DFT results

TiSi (Pnma), interstitial I, I takes a site of Si and pushes that atom out, under 1 bar of I2, if no compound forms
functional: PBEsol on rescaled r²SCAN geometries
remark: not checked against measurements; the lowest interstitial has a host atom off its site, which may take a high barrier to reach; in the undisturbed crystal it would dissolve less, bind to vacancies much more strongly and perhaps move faster; the small cell strains the interstitial, raising its energy
log₁₀ ceq (dissolved I atoms per host atom, T = 100 °C): -105.1
log₁₀ ceq (dissolved I atoms per host atom, T = 400 °C): -60.4
log₁₀ ceq (dissolved I atoms per host atom, T = 800 °C): -39.6

TiSi2 (titanium disilicide) (Fddd), I interstitial defect, I on the Si site with the host atom pushed off it, p(I2) = 1 bar, assuming no compound formation
functional: DFT (r2SCAN)
remark: not checked against measurements; the small cell strains the interstitial, raising its energy
log₁₀ ceq (dissolved I atoms per host atom, T = 100 °C): -70.9
log₁₀ ceq (dissolved I atoms per host atom, T = 400 °C): -41.6
log₁₀ ceq (dissolved I atoms per host atom, T = 800 °C): -28.0

TaN (tantalum(III) nitride) (P-6m2), I interstitial defect, I on the N site with the host atom pushed off it, p(I2) = 1 bar, assuming no compound formation
functional: RPBE on rescaled r²SCAN geometries
remark: not checked against measurements; the small cell strains the interstitial, raising its energy
log₁₀ ceq (dissolved I atoms per host atom, T = 100 °C): -213.8
log₁₀ ceq (dissolved I atoms per host atom, T = 400 °C): -120.9
log₁₀ ceq (dissolved I atoms per host atom, T = 800 °C): -77.7